Calculated properties

At the PBEsol+DMFT level, MoPt3 in P6_3/mmc shows a largest lasting moment of a d shell in the paramagnet of 0.225 μB, a largest instantaneous moment of a d shell of 1.803 μB and a mass enhancement of the quasiparticles of 1.122.
According to PBEsol+DMFT, Ta3NbW4 in I4mm has a largest lasting moment of a d shell in the paramagnet of 0.067 μB, a largest instantaneous moment of a d shell of 1.714 μB and a mass enhancement of the quasiparticles of 1.013.
According to PBEsol+DMFT, the Co5Al(10-10) surface in P-62m (thickness t = 7.4 Å) has a largest lasting moment of a d shell in the paramagnet of 1.124 μB, a largest instantaneous moment of a d shell of 1.677 μB and a mass enhancement of the quasiparticles of 2.740.
At the PBEsol+DMFT level, Mg2RuH4 in Cmcm shows a largest lasting moment of a d shell in the paramagnet of 0.025 μB and a largest instantaneous moment of a d shell of 1.210 μB.
According to PBEsol+DMFT, manganese on the cobalt site (MnCo) (site 1 of 7) in Ru5Co7 in P3m1 (x_Mn = 14.3%) has a largest lasting moment of a d shell in the paramagnet of 2.625 μB and a largest instantaneous moment of a d shell of 3.131 μB.
According to PBEsol+DMFT, MnRh5Se8 in I-4m2 has a largest lasting moment of a d shell in the paramagnet of 3.778 μB and a largest instantaneous moment of a d shell of 3.920 μB.
According to PBEsol+DMFT, NaLaCoWO6 in P2_1/m has a largest lasting moment of a d shell in the paramagnet of 2.825 μB and a largest instantaneous moment of a d shell of 2.863 μB.
According to PBEsol+DMFT, Ta5W4Pd in P4/mmm has a largest lasting moment of a d shell in the paramagnet of 0.041 μB and a largest instantaneous moment of a d shell of 0.847 μB.
At the PBEsol+DMFT level, Sn substituting for Mo in Mo2GaC MAX phase in P63/mmc (1 in 16) shows a largest lasting moment of a d shell in the paramagnet of 0.135 μB and a largest instantaneous moment of a d shell of 1.756 μB.
At the PBEsol+DMFT level, Cs2CoS2F in P-3m1 shows a largest lasting moment of a d shell in the paramagnet of 0.043 μB and a largest instantaneous moment of a d shell of 1.316 μB.
At the PBEsol+DMFT level, a neutral missing oxygen atom (VO) (site 3 of 4) in HFeO2 in P1 (supercell of 32 atoms) shows a largest lasting moment of a d shell in the paramagnet of 4.717 μB and a largest instantaneous moment of a d shell of 4.743 μB.
According to PBEsol+DMFT, IrRh2Co4 in C2/m has a largest lasting moment of a d shell in the paramagnet of 0.816 μB, a largest instantaneous moment of a d shell of 1.667 μB and a mass enhancement of the quasiparticles of 1.914.
At the PBEsol+DMFT level, a neutral missing cobalt atom (VCo) in Fe2CoSnN in P4/mmm (supercell of 30 atoms) shows a largest lasting moment of a d shell in the paramagnet of 1.442 μB and a largest instantaneous moment of a d shell of 2.158 μB.
At the PBEsol+DMFT level, the Y3RhGa3Sn2(10-10) surface in P-62m (thickness t = 6.2 Å) shows a largest lasting moment of a d shell in the paramagnet of 0.000 μB, a largest instantaneous moment of a d shell of 1.207 μB and a mass enhancement of the quasiparticles of 1.008.
At the PBEsol+DMFT level, the Mn2IrAl(110) surface in F-43m (thickness t = 6.2 Å) shows a largest lasting moment of a d shell in the paramagnet of 3.911 μB and a largest instantaneous moment of a d shell of 4.010 μB.
At the PBEsol+DMFT level, platinum on the germanium site (PtGe) in Fe3Ge in Pm-3m (1 of 8 replaced) shows a largest lasting moment of a d shell in the paramagnet of 1.575 μB and a largest instantaneous moment of a d shell of 2.213 μB.
At the PBEsol+DMFT level, a neutral O vacancy (next to 1 Cu and 1 Ru) in Ba3RuCu2O9 in P-3m1 (30-atom cell) shows a largest lasting moment of a d shell in the paramagnet of 1.892 μB and a largest instantaneous moment of a d shell of 2.344 μB.
At the PBEsol+DMFT level, zinc on the cobalt site (ZnCo) in TlCoF6 in R-3 (1 of 4 replaced) shows a largest lasting moment of a d shell in the paramagnet of 3.764 μB and a largest instantaneous moment of a d shell of 3.792 μB.
According to PBEsol+DMFT, CoHfF6 in R-3 has a largest lasting moment of a d shell in the paramagnet of 2.924 μB and a largest instantaneous moment of a d shell of 2.937 μB.
At the PBEsol+DMFT level, YCoBN in P4/nmm shows a largest lasting moment of a d shell in the paramagnet of 0.114 μB and a largest instantaneous moment of a d shell of 1.422 μB.
According to PBEsol+DMFT, Ba2NiO4 in I4/mmm has a largest lasting moment of a d shell in the paramagnet of 0.172 μB, a largest instantaneous moment of a d shell of 1.236 μB and a mass enhancement of the quasiparticles of 1.223.
According to PBEsol+DMFT, a neutral missing manganese atom (VMn) in MnCo4Ga3 in R-3m (supercell of 32 atoms) has a largest lasting moment of a d shell in the paramagnet of 3.381 μB and a largest instantaneous moment of a d shell of 3.574 μB.
At the PBEsol+DMFT level, Ba2NiBiO6 in Fm-3m shows a largest lasting moment of a d shell in the paramagnet of 0.231 μB and a largest instantaneous moment of a d shell of 1.268 μB.
According to PBEsol+DMFT, Ru2ZnAl3 in P4/mmm has a largest lasting moment of a d shell in the paramagnet of 0.000 μB and a largest instantaneous moment of a d shell of 1.357 μB.